Calculated properties

DFT-r2SCAN run on Ta₂Nb₂Mo₃Pt in Pmmm finished: density of states within about 0.4 eV of the Fermi level = 0.622 states/eV per atom, highest zone-centre vibration of the computed cell = 248.1 cm⁻¹, energy of mixing from Nb4Mo3Pt and Ta4Mo3Pt in the Pmmm structure = 0.512 meV/atom
r²SCAN+D3(BJ) run on Mg2SeTe in R3m finished: formation energy = -1.22 eV/atom
DFT-PBEsol run on La₂AgIn₃ in P3m1, 4.5 GPa finished: density of states within about 0.2 eV of the Fermi level = 0.423 states/eV per atom
DFT-r2SCAN run on InScB2N4 in I-42m, on the lattice of InGaB2N4 finished: static dielectric constant = 17.0
DFT-HSE06 run on K2AuF in R-3m finished: theoretical band gap = 1.94 eV
DFT-PBEsol run on Lu₃GaAlN₅ in I4mm, in the Sc₃GaAlN₅ lattice finished: lowest optical phonon at the zone centre (negative if imaginary) = -29.96 cm⁻¹
DFT-r2SCAN run on HfTiMnAu in P4mm finished: density = 12.28 g/cm³, mean distance to the nearest neighbour = 2.663 Å, lattice constant a = 3.090 Å, lattice constant c = 6.776 Å, mean distance from the Au site to its 14 nearest neighbours = 3.027 Å
DFT-HSE06 run on Be2CdZn2S5 in R3m, +1% biaxial strain in the (11-20) plane finished: lowest optical phonon at the zone centre (negative if imaginary) = 45.04 cm⁻¹